{"formula": "Pr2Ti2O5S2", "sg": "I4/mmm", "xc": "r2SCAN", "frequency of the highest phonon mode [cm⁻¹]": 1027, "highest zone-center longitudinal optical phonon frequency [cm⁻¹]": 1027, "average phonon frequency [cm⁻¹]": 302, "Debye temperature θD from the average phonon frequency [K]": 579, "max. phononic bandgap width [cm⁻¹]": 103, "zero-point energy [meV per atom]": 56.2}
{"formula": "MnAu2", "sg": "I4/mmm", "xc": "r2SCAN", "frequency of the highest phonon mode [cm⁻¹]": 206, "average phonon frequency [cm⁻¹]": 114, "Debye temperature θD from the average phonon frequency [K]": 220, "max. phononic bandgap width [cm⁻¹]": 17, "zero-point energy [meV per atom]": 21.3, "specific heat at constant volume at 298 K [kJ/(kg K)]": 0.162}
{"formula": "CuMg2InSe4", "sg": "Cm", "xc": "r2SCAN+rVV10", "remark": "may be too low, without LO-TO splitting", "frequency of the highest phonon mode [cm⁻¹]": 334}
{"formula": "UOs2Si2", "sg": "I4/mmm", "xc": "r2SCAN", "frequency of the highest phonon mode [cm⁻¹]": 442, "average phonon frequency [cm⁻¹]": 225, "Debye temperature θD from the average phonon frequency [K]": 431, "max. phononic bandgap width [cm⁻¹]": 150, "zero-point energy [meV per atom]": 41.8, "specific heat at constant volume at 298 K [kJ/(kg K)]": 0.163}
{"formula": "FeGaF6", "sg": "R-3", "xc": "r2SCAN+U", "frequency of the highest phonon mode [cm⁻¹]": 661, "highest zone-center longitudinal optical phonon frequency [cm⁻¹]": 661, "average phonon frequency [cm⁻¹]": 305, "Debye temperature θD from the average phonon frequency [K]": 585, "max. phononic bandgap width [cm⁻¹]": 41, "zero-point energy [meV per atom]": 56.7}
{"formula": "NdCrOSe2", "sg": "C2/m", "xc": "r2SCAN", "remark": "may be too low, without LO-TO splitting", "frequency of the highest phonon mode [cm⁻¹]": 521}
{"formula": "gillespite-type SrCrSi4O10", "xc": "r2SCAN+U", "frequency of the highest phonon mode [cm⁻¹]": 1283, "average phonon frequency [cm⁻¹]": 494, "Debye temperature θD from the average phonon frequency [K]": 947, "max. phononic bandgap width [cm⁻¹]": 200, "zero-point energy [meV per atom]": 91.9, "specific heat at constant volume at 298 K [kJ/(kg K)]": 0.628}
{"formula": "TiSi2O6", "sg": "C2/c", "xc": "r2SCAN", "frequency of the highest phonon mode [cm⁻¹]": 1197, "highest zone-center longitudinal optical phonon frequency [cm⁻¹]": 1197, "average phonon frequency [cm⁻¹]": 515, "Debye temperature θD from the average phonon frequency [K]": 989, "max. phononic bandgap width [cm⁻¹]": 0, "zero-point energy [meV per atom]": 95.8}
{"formula": "hexagonal lanthanum oxysulphide", "xc": "r2SCAN", "frequency of the highest phonon mode [cm⁻¹]": 522, "highest zone-center longitudinal optical phonon frequency [cm⁻¹]": 521, "average phonon frequency [cm⁻¹]": 235, "Debye temperature θD from the average phonon frequency [K]": 451, "max. phononic bandgap width [cm⁻¹]": 0, "zero-point energy [meV per atom]": 43.7}
{"formula": "ordered SrTe0.2Se0.8", "sg": "I4/m", "xc": "r2SCAN+rVV10", "frequency of the highest phonon mode [cm⁻¹]": 200, "highest zone-center longitudinal optical phonon frequency [cm⁻¹]": 200, "average phonon frequency [cm⁻¹]": 115, "Debye temperature θD from the average phonon frequency [K]": 220, "max. phononic bandgap width [cm⁻¹]": 0, "zero-point energy [meV per atom]": 21.3}
{"formula": "SrB2S4", "sg": "R-3", "xc": "r2SCAN", "frequency of the highest phonon mode [cm⁻¹]": 965, "highest zone-center longitudinal optical phonon frequency [cm⁻¹]": 964, "average phonon frequency [cm⁻¹]": 346, "Debye temperature θD from the average phonon frequency [K]": 663, "max. phononic bandgap width [cm⁻¹]": 339, "zero-point energy [meV per atom]": 64.3}
{"formula": "indium tellurate", "sg": "Pnnm", "xc": "r2SCAN", "frequency of the highest phonon mode [cm⁻¹]": 755, "highest zone-center longitudinal optical phonon frequency [cm⁻¹]": 755, "average phonon frequency [cm⁻¹]": 375, "Debye temperature θD from the average phonon frequency [K]": 720, "max. phononic bandgap width [cm⁻¹]": 26, "zero-point energy [meV per atom]": 69.8}
{"formula": "AlSiP3", "sg": "Pnma", "xc": "r2SCAN", "frequency of the highest phonon mode [cm⁻¹]": 514, "average phonon frequency [cm⁻¹]": 308, "Debye temperature θD from the average phonon frequency [K]": 591, "max. phononic bandgap width [cm⁻¹]": 15, "zero-point energy [meV per atom]": 57.3, "specific heat at constant volume at 298 K [kJ/(kg K)]": 0.691}
{"formula": "GaCr4Se8", "sg": "F-43m", "xc": "r2SCAN", "frequency of the highest phonon mode [cm⁻¹]": 283, "average phonon frequency [cm⁻¹]": 166, "Debye temperature θD from the average phonon frequency [K]": 319, "max. phononic bandgap width [cm⁻¹]": 20, "zero-point energy [meV per atom]": 31.0, "specific heat at constant volume at 298 K [kJ/(kg K)]": 0.335}
{"formula": "IrPTe", "sg": "P213", "xc": "r2SCAN", "frequency of the highest phonon mode [cm⁻¹]": 397, "highest zone-center longitudinal optical phonon frequency [cm⁻¹]": 390, "average phonon frequency [cm⁻¹]": 224, "Debye temperature θD from the average phonon frequency [K]": 430, "max. phononic bandgap width [cm⁻¹]": 115, "zero-point energy [meV per atom]": 41.7}
{"formula": "La2ZrS5", "sg": "Pnma", "xc": "r2SCAN", "frequency of the highest phonon mode [cm⁻¹]": 342, "highest zone-center longitudinal optical phonon frequency [cm⁻¹]": 342, "average phonon frequency [cm⁻¹]": 193, "Debye temperature θD from the average phonon frequency [K]": 370, "max. phononic bandgap width [cm⁻¹]": 0, "zero-point energy [meV per atom]": 35.9}